Simulation summary

We ran r²SCAN on Pd$_5$PtBi$_2$ intermetallic (Pbam) and found that its electrons per atom (filled shells, Pd 4d) is 9.3, its band centre from the Fermi level (filled shells, Pd 4d) is -2.95 eV, its electrons per atom (filled shells, Pt 5d) is 9.1, its band centre from the Fermi level (filled shells, Pt 5d) is -3.16 eV, its electrons per atom (filled shells, Bi 6s) is 1.7 and its band centre from the Fermi level (filled shells, Bi 6s) is -11.58 eV.

We ran r²SCAN+rVV10 shifted to the HSE06 gap on the lithium niobium iodide Li$_2$NbI$_6$ (R$\bar{3}$) and found that its computed onset above band gap is 0.09 eV, its onset of direct absorption at 10 per μm is 1.25 eV, its direct absorption at 589 nm is 3.9 per μm and its efficiency of an ideal solar cell 0.5 μm thick by direct absorption is 27.6 %.